Computed values

formula; symmetry; method; density of states within about 0.4 eV of the Fermi level [states/eV per atom]
Ni₂Pd₂Sc₃Ti; F222; r2SCAN meta-GGA; 0.798